Simulation summary

formula  space group  theory  result
C5H8Cu2N4  Pna21  r²SCAN+rVV10  average atomic basin volume of copper from Bader analysis 12.7 Å3; average atomic basin volume of carbon from Bader analysis 10.9 Å3; average atomic basin volume of nitrogen from Bader analysis 17.0 Å3; average atomic basin volume of hydrogen from Bader analysis 5.6 Å3
YSe2  Immm  r²SCAN+rVV10  average atomic basin volume of yttrium from Bader analysis 14.9 Å3; average atomic basin volume of selenium from Bader analysis 30.6 Å3
Cu2 Pd1 S4 Si1  I-42m  r2SCAN meta-GGA  average atomic basin volume of copper from Bader analysis 13.1 Å3; average atomic basin volume of palladium from Bader analysis 19.5 Å3; average atomic basin volume of silicon from Bader analysis 5.9 Å3; average atomic basin volume of sulfur from Bader analysis 23.0 Å3
CuIn2F8  C2/m  r²SCAN+U  average atomic basin volume of copper from Bader analysis 9.0 Å3; average atomic basin volume of indium from Bader analysis 10.8 Å3; average atomic basin volume of fluorine from Bader analysis 13.5 Å3